Calculated properties

r2SCAN on HSE06 geometries gives B on Si's site next to Te on Si's site in diamond cubic Si (Fd-3m) (charge 0, spin 1/2, about Cs symmetry, nucleus: Si with 4 Si at 2.36 Å, 5.8 Å from the atom with the most spin, mean of 2 alike) (remark: the cell is far too small for this state; sensitive to the k-mesh; the isotropic part lacks core polarization) a ²⁹Si Fermi contact term of -20.0 MHz and a ²⁹Si anisotropic HFCC A_aniso (A∥ = A_iso + 2A_aniso) of -0.29 MHz.